Calculated properties

We ran r2SCAN meta-GGA on an O atom (bonded to 2 Ga and 1 Zn; 2.64 Å from the defect) at interstitial H (charge -1; as H on metal; nearest metals Zn at 1.7 Å, In at 2.2 Å, In at 2.2 Å, Ga at 2.9 Å and In at 3.3 Å) in a-InGaZnO4 (low density, 4.75 g/cc) (remark: not checked against measurements; a learned potential made the glass; usually not the lowest form at this charge; includes a lasting rearrangement of the glass; without the cell's charged background, about 0.2 eV higher per unit of positive charge; with the core hole its sign may differ) and found that its initial-state O 1s binding-energy shift (relative to its element's mean in the defect-free film) is -0.60 eV and its initial-state O 1s binding-energy shift (relative to the same atom without the defect) is -0.20 eV.

When an O atom (bonded to 4 In; 3.55 Å from the defect) at an O vacancy (charge +2; the missing O was bonded to 3 In; nearest metals In at 1.7 Å, In at 2.3 Å, In at 2.4 Å, In at 3.1 Å and In at 3.3 Å) in amorphous 10:1:1 indium-gallium-zinc oxide is calculated with r2SCAN meta-GGA (remark: not checked against measurements; a learned potential made the glass; includes a lasting rearrangement of the glass; without the cell's charged background, about 0.2 eV higher per unit of positive charge; with the core hole its sign may differ), the initial-state O 1s binding-energy shift (relative to its element's mean in the defect-free film) is 0.14 eV and the initial-state O 1s binding-energy shift (relative to the same atom without the defect) is 0.01 eV.

We ran r2SCAN meta-GGA on an O atom (bonded to 1 In, 2 Ga and 1 Zn; 3.39 Å from the defect) at an O vacancy holding one H (charge -1; as H on metal; the missing O was bonded to 2 In and 1 Ga; nearest metals In at 1.9 Å, In at 2.1 Å, Ga at 2.9 Å, In at 3.1 Å and Ga at 3.2 Å) in amorphous In-Ga-Zn oxide (In:Ga:Zn = 4:2:3) (remark: not checked against measurements; a learned potential made the glass; it may ionize in a larger cell; metals trap two of the electrons, and in HSE06 such forms are almost never as stable as charge +1; includes a lasting rearrangement of the glass; without the cell's charged background, about 0.2 eV higher per unit of positive charge; with the core hole its sign may differ) and found that its initial-state O 1s binding-energy shift (relative to its element's mean in the defect-free film) is 0.23 eV and its initial-state O 1s binding-energy shift (relative to the same atom without the defect) is 0.08 eV.

We ran r2SCAN meta-GGA on an O atom (bonded to 2 In and 1 Ga; 2.28 Å from the defect) at an O vacancy (charge +2; the missing O was bonded to 2 In, 1 Ga and 1 Zn; nearest metals Ga at 2.3 Å, In at 2.3 Å, In at 2.5 Å, Zn at 2.7 Å and In at 3.6 Å) in amorphous 4:1:1 indium-gallium-zinc oxide (remark: not checked against measurements; a learned potential made the glass; includes a lasting rearrangement of the glass; without the cell's charged background, about 0.2 eV higher per unit of positive charge; with the core hole its sign may differ) and found that its initial-state O 1s binding-energy shift (relative to its element's mean in the defect-free film) is 0.47 eV and its initial-state O 1s binding-energy shift (relative to the same atom without the defect) is 0.40 eV.

When an O atom (bonded to 4 In; 2.64 Å from the defect) at an O vacancy holding two H (charge +2; as one H on metal and a hydroxyl; the missing O was bonded to 3 In; nearest metals In at 1.8 Å, In at 2.2 Å, In at 2.3 Å, In at 3.7 Å and In at 3.7 Å) in amorphous indium gallium oxide with an atomic In:Ga ratio of 3:1 is calculated with r2SCAN meta-GGA (remark: not checked against measurements; a learned potential made the glass; without the cell's charged background, about 0.2 eV higher per unit of positive charge; with the core hole its sign may differ), the initial-state O 1s binding-energy shift (relative to its element's mean in the defect-free film) is 0.75 eV and the initial-state O 1s binding-energy shift (relative to the same atom without the defect) is 0.54 eV.

When an O atom (bonded to 1 In, 1 Ga and 2 Zn; 3.65 Å from the defect) at an O vacancy (charge +2; the missing O was bonded to 1 In and 3 Zn; nearest metals Zn at 2.4 Å, Zn at 2.4 Å, Zn at 2.4 Å, In at 2.6 Å and Zn at 3.1 Å) in amorphous In-Ga-Zn oxide (In:Ga:Zn = 1:1:4) is calculated with r2SCAN meta-GGA (remark: not checked against measurements; a learned potential made the glass; includes a lasting rearrangement of the glass; without the cell's charged background, about 0.2 eV higher per unit of positive charge; with the core hole its sign may differ), the initial-state O 1s binding-energy shift (relative to its element's mean in the defect-free film) is -0.22 eV and the initial-state O 1s binding-energy shift (relative to the same atom without the defect) is 0.06 eV.

When an O atom (neighbours Ga at 1.84 Å (which has 4 O), Zn at 1.84 Å (3 O), Zn at 1.90 Å (4 O); 3.41 Å from the defect) at an O vacancy holding one H (charge +1; as H on metal; the missing O was bonded to 4 Zn; nearest metals Zn at 1.7 Å, Zn at 2.1 Å, Zn at 2.8 Å, Zn at 3.2 Å and Zn at 3.6 Å) in amorphous gallium zinc oxide with an atomic Ga:Zn ratio of 1:5 is calculated with r2SCAN meta-GGA (remark: not checked against measurements; a learned potential made the glass; includes a lasting rearrangement of the glass; without the cell's charged background, about 0.2 eV higher per unit of positive charge; with the core hole its sign may differ), the initial-state O 1s binding-energy shift (relative to its element's mean in the defect-free film) is 0.42 eV and the initial-state O 1s binding-energy shift (relative to the same atom without the defect) is 0.53 eV.

When an O atom (bonded to 2 In, 1 Ga and 1 Zn; 2.76 Å from the defect) at interstitial H (charge -1; as H on metal; nearest metals Zn at 1.7 Å, Ga at 1.9 Å, Zn at 2.6 Å, Ga at 2.9 Å and In at 3.0 Å) in amorphous 1:2:1 indium-gallium-zinc oxide is calculated with r2SCAN meta-GGA (remark: not checked against measurements; a learned potential made the glass; usually not the lowest form at this charge; includes a lasting rearrangement of the glass; without the cell's charged background, about 0.2 eV higher per unit of positive charge; with the core hole its sign may differ), the initial-state O 1s binding-energy shift (relative to its element's mean in the defect-free film) is -0.59 eV and the initial-state O 1s binding-energy shift (relative to the same atom without the defect) is -0.31 eV.